Hf$_{2}$Ta$_{3}$Nb$_{3}$C$_{8}$ in C2/m, Mn substitutional on Hf (Mn$_{\mathrm{Hf}}$), 1 of 4 replaced by r2SCAN+rVV10 (remark: doubtful: it includes the strain energy of another functional's geometry) → substitution energy 3.4 eV